Computed values

Compound & Space group & System & Method & Remark & Ideal shear strength (first peak of the true stress) [GPa] \\
\hline
GaAs & F-43m & in shear on (111) along [1-10], other stresses relaxed & RPBE & the same calculation in r2SCAN missed its lab check & 6.06 \\